Crystal & Space group & Functional & Formation energy [eV/atom] \\
\hline
Pb2Ta2O7 & R-3m & r2SCAN & -2.47 \\